- AuAlSe2 (I-42d): MACE-MPA-0 (machine-learned potential) (remark: without LO-TO splitting) highest optical phonon frequency at Γ 322 cm⁻¹
- cubic TaNbNiAl (No. 216): DFT-PBEsol (remark: without LO-TO splitting) highest optical phonon frequency at Γ 295 cm⁻¹
- monoclinic ordered SnZn₂S₀.₅Se₂.₅ (No. 8): PET-MAD-S 1.6 (machine-learned potential) (remark: without LO-TO splitting) highest optical phonon frequency at Γ 314 cm⁻¹
- LiAgC2N2 (R-3m): DFT-PBEsol (remark: without LO-TO splitting) highest optical phonon frequency at Γ 2207 cm⁻¹
- Ga2SnGeO7 (Cm): MACE-MPA-0 (machine-learned potential) (remark: without LO-TO splitting) highest optical phonon frequency at Γ 826 cm⁻¹
- monoclinic Mg₂CdI₆ (No. 12): MACE-MPA-0+D3(BJ) (machine-learned potential) (remark: without LO-TO splitting) highest optical phonon frequency at Γ 243 cm⁻¹
- tetragonal CrMnPt₄Al₂ (No. 123): DFT (r2SCAN) (remark: not the ground state; without LO-TO splitting) highest optical phonon frequency at Γ 311 cm⁻¹
- hexagonal Ag₂UF₆ (No. 189): SevenNet-0 (machine-learned potential) (remark: without LO-TO splitting) highest optical phonon frequency at Γ 382 cm⁻¹
- Hf6HgBi2 (P-62m): SevenNet-l3i5 (machine-learned potential) (remark: doubtful: it relaxed to a cell whose proportions differ from the given one's by over 8%; without LO-TO splitting) highest optical phonon frequency at Γ 140 cm⁻¹
- tetragonal Ni₅Au₂Sb (No. 139): hybrid DFT (HSE06) (remark: doubtful: it relaxed to a cell whose proportions differ from the given one's by over 8%; without LO-TO splitting) highest optical phonon frequency at Γ 248 cm⁻¹
- La2GaTe (P4/mmm): PET-MAD-S 1.6 (machine-learned potential) (remark: without LO-TO splitting) highest optical phonon frequency at Γ 150 cm⁻¹
- orthorhombic Na₃ReO₄ (No. 44): MACE-MPA-0+D3(BJ) (machine-learned potential) (remark: without LO-TO splitting) highest optical phonon frequency at Γ 891 cm⁻¹